DFT results

Calculations on Y4Fe2Ga5 in P2/m with DFT (r2SCAN) yield a shear modulus of 32.2 GPa, a Young's modulus E of 84.1 GPa, a Poisson ratio (ν) of 0.31, a mass density of 5.81 g/cm^3, a bulk modulus (K) of 71.7 GPa and a universal elastic anisotropy (A_U) of 0.77.
Calculations on YCoGa6 in P4/mmm with DFT (r2SCAN) yield a mean net atomic charge of Y from Bader analysis of 1.64 e, a mean net atomic charge of Co from Bader analysis of -0.58 e and a mean net atomic charge of Ga from Bader analysis of -0.18 e.
With r2SCAN+U, we obtain for CuNiCrO4 in Imma a closest Cu–O contact distance of 1.91 Å, a closest Cr–O contact distance of 1.93 Å and a closest Ni–O contact distance of 1.97 Å.
With DFT (r2SCAN), we obtain for Sc2CuSb4 in P-4m2 a R(450 nm) of 54 %, a R(550 nm) of 52 %, a R(633 nm) of 53 % and a R(650 nm) of 54 %.
Calculations on Li3MnV2Se6 in C2/m with DFT (r2SCAN) yield a volume magnetization μ_0M of 0.42 T and a spin polarization at the Fermi level of 100 %.
Calculations on PuCm6O12 in R-3 with hybrid DFT (HSE06) yield a computed single-spin-channel band gap of 5.18 eV.
Calculations on K4AsBr in I41/amd with r2SCAN+rVV10 yield an effective mass of conduction electrons within the a–b plane of 0.24 m₀ and a m_e*[001] of 0.21 m₀.
With DFT (r2SCAN), we obtain for Rh3CuAl4 in Pmmm an imaginary part of the interband dielectric function at 0.5 eV of 59, an imaginary part of the interband dielectric function at 0.75 eV of 36, an imaginary part of the interband dielectric function at 1 eV of 30, an imaginary part of the interband dielectric function at 1.25 eV of 25, an imaginary part of the interband dielectric function at 1.5 eV of 20 and an imaginary part of the interband dielectric function at 2 eV of 14.
Calculations on CsNaNiH6 in P312 with hybrid DFT (HSE06) yield a computed smallest valence-to-conduction band separation at the same k-point of 5.10 eV and a computed electronic band gap E_g with SOC included of 4.71 eV.
With DFT (r2SCAN), we obtain for Sc3RhSi3 in Pnma a C44 of 89.4 GPa, a C55 of 90.5 GPa and a C66 of 87.5 GPa.
Calculations on CaLa2SiN in P4/mmm with DFT (r2SCAN) yield an imaginary part of the interband dielectric function at 0.5 eV of 16, an imaginary part of the interband dielectric function at 0.75 eV of 11, an imaginary part of the interband dielectric function at 1 eV of 9.1, an imaginary part of the interband dielectric function at 1.25 eV of 7.0, an imaginary part of the interband dielectric function at 1.5 eV of 7.3 and an imaginary part of the interband dielectric function at 2 eV of 11.
With DFT (r2SCAN), we obtain for Sc3Ir4In in R-3m a N_3d(E_F) of Sc in states/(eV·Sc atom) of 0.025, a N_5d(E_F) of Ir in states/(eV·Ir atom) of 0.019, a N_5s(E_F) of In in states/(eV·In atom) of 0.002 and a N_5p(E_F) of In in states/(eV·In atom) of 0.061.